DFT results

methyl-terminated amorphous SiO$_{2}$ with residual OH (2.8 Si-CH$_{3}$ and 1.4 OH per nm²), a model of SiOCH, dicarbonyl(methylcyclopentadienyl)(nitrosyl)molybdenum adsorbed, 1.45 nm² periodic slab model by transition-state theory on r²SCAN+rVV10 (remark: not checked against measurements; one patch of a glass that a learned potential made; the slab may have a lower form) => Arrhenius desorption activation energy of the intact molecule at 250 °C 0.72 eV, log₁₀ of the Arrhenius prefactor for desorption of the intact molecule, in s⁻¹, at 250 °C 18.6, 150 °C rate constant for desorption as the intact molecule, as log10(k/s⁻¹) 10.0, 250 °C rate constant for desorption as the intact molecule, as log10(k/s⁻¹) 11.7, 350 °C rate constant for desorption as the intact molecule, as log10(k/s⁻¹) 12.7